Calculated properties

| Compound | Symmetry | Case | Method | Remark | Result |
|---|---|---|---|---|---|
| magnesium monoxide | - | C-for-O substitution, μ_tot(q = +3) = 1 μB, μ_tot(q = +2) = 2 μB, q = +2 in a metastable atomic configuration | DD-r²SCAN | it has rearranged away from the named sites; one charge is never the lowest (negative U); such values missed their lab check | luminescence band width at 0 K for capture of an electron by the defect with charge +3 0.64 eV; spectral width of the emission at T = 0 K (h⁺ capture, initial q = +2) 0.65 eV |
| α-quartz silicon(IV) oxide | P3221 | F interstitial, μ_tot(q = +1) = 0 μB, μ_tot(q = 0) = 1 μB, q = 0 in a metastable atomic configuration | DD-r²SCAN | the same atoms are lower as another defect; a lower electronic state was found; such values missed their lab check | luminescence band width at 0 K for capture of an electron by the defect with charge +1 1.69 eV |
| gallium monophosphide | - | Zr-for-Ga substitution, net magnetization 0 μB (q = +1), 1 μB (q = 0) | r²SCAN | such values missed their lab check | luminescence band width at 0 K for capture of an electron by the defect with charge +1 0.12 eV; spectral width of the emission at T = 0 K (h⁺ capture, initial q = 0) 0.12 eV |
| ordered Hf0.5Zr0.5O2 | Pc | oxygen divacancy, first O site with 2 Hf and 1 Zr neighbours (average 2.11 Å), second O site with 2 Hf and 2 Zr neighbours (average 2.19 Å), total moment 0 μB in the +2 charge state and 1 μB in the +1 state | DD-r²SCAN | a lower electronic state was found; the host also self-traps holes; such values missed their lab check | spectral width of the emission at T = 0 K (h⁺ capture, initial q = +1) 0.49 eV |